According to r2SCAN, Fe at the Σ3 (112)[1-10] symmetric tilt grain boundary in bcc Mo (one solute atom per 0.73 nm²) (remark: this method missed its lab check) has an energy change on moving the solute from a substitutional site in bulk Mo to the most stable segregation site of -0.13 eV.